1. WMo₆CrN₈ [Pm, No. 6], (001) in-plane biaxial strain of +1%: PET-OMat-S (machine-learned potential) energy difference ΔE with respect to the unstrained lattice 3.957 meV per atom, average in-plane normal stress (+ tensile, − compressive) 6.307 GPa
2. Mg₅Se₂Te₃ [C2/m, No. 12], +3.38% shear, axes [100] and [010]: DFT-PBE energy difference ΔE with respect to the unstrained lattice 2.862 meV per atom, shearing stress (τ) 1.113 GPa
3. In4AsN3 [P-43m], -1.5% uniaxial strain along [001]: DFT-PBE energy difference ΔE with respect to the unstrained lattice 0.843 meV per atom, stress along the uniaxial loading direction (positive for tension) -0.941 GPa
4. Mg₆ZnS₇ [R3̄m, No. 166], uniaxially strained by -1% along [0001]: PET-OMat-S+D3(BJ) (machine-learned potential) energy difference ΔE with respect to the unstrained lattice 0.755 meV per atom, stress along the uniaxial loading direction (positive for tension) -1.379 GPa